PBEsol+DMFT predicts that the orthorhombic C5Ta2Ti3(001) surface in Immm (7.7 Å thick film) has a largest lasting magnetic moment of any d shell in the paramagnetic regime of 0.085 μ_B, an instantaneous d-shell moment (maximum over sites) of 1.530 μ_B and a mass enhancement m*/m of 1.084.
PBEsol+DMFT gives cubic Co3Si in Fm-3m a largest lasting magnetic moment of any d shell in the paramagnetic regime of 1.604 μ_B and an instantaneous d-shell moment (maximum over sites) of 1.847 μ_B.
PBEsol+DMFT gives an antimony-on-selenium substitution (next to 3 Ta) in trigonal MoS3SeTa in P3m1 (substitution level 1/6) a largest lasting magnetic moment of any d shell in the paramagnetic regime of 0.083 μ_B and an instantaneous d-shell moment (maximum over sites) of 1.745 μ_B.
PBEsol+DMFT predicts that cubic Ge2RuW in Fm-3m has a largest lasting magnetic moment of any d shell in the paramagnetic regime of 0.206 μ_B, an instantaneous d-shell moment (maximum over sites) of 1.495 μ_B and a mass enhancement m*/m of 1.101.